Calculated properties

| Formula | Space group | System | Theory | Remark | Result |
|---|---|---|---|---|---|
| Zr₂Al₂O₇ (amorphous) | - | one Ar atom, at the minimum-energy site of one simulation cell, centre 2.23 Å from the closest atom of the guest-free glass, closest contact Ar···O = 2.58 Å | r2SCAN+rVV10 | not checked against measurements; a learned potential made the glass; bonds of the glass change | solution energy (from the free gas, negative if bound) 1.29 eV; zero-point correction to the solution energy 0.04 eV |
| RhSi (rhodium silicide) | Pnma | vacancy-assisted Pd migration, Rh sublattice, paired with V_Rh, lattice parameters b < a < c | RPBE on r2SCAN geometries | not checked against measurements; an upper bound; activation energies built on it missed their lab check | migration barrier (along [010]) 2.72 eV; upper bound on the migration barrier (within the (001) plane) 2.76 eV; upper bound on the migration barrier (in all three dimensions) 3.26 eV; top of the highest hop in which the guest moves (above the lowest guest-vacancy pair) 2.31 eV |